Formula & System & Method & Remark & Result \\
\hline
hydroxylated α-cristobalite SiO2(101) (single silanols, 4.9 OH/nm²) & band of the Mo-C stretch of C bonded to Mo and O (the lower in wavenumber of 2 such; one mode per cell) at the reacting site after the step Mo(CO)6 → Mo(CO)5* + CO, 1.6 nm² cell & DFT-PBEsol & the product may have lower forms & average interatomic distance in the bonds that stretch 2.026 Å \\
V_O with two trapped H atoms in a-InGaZnO4 quenched at 270 K/ps & - & DD-PBE0 & a learned potential made the glass; not checked against measurements & standard deviation over vacancy sites of the energy change per H on trapping H from H2 gas, charge 0 for the empty and 0 for the filled vacancy, Fermi level at the conduction band minimum (CBM) 0.24 eV; standard deviation over vacancy sites of the energy change per H on trapping H from H2 gas, charge +2 for the empty and 0 for the filled vacancy, Fermi level at the conduction band minimum (CBM) 0.44 eV \\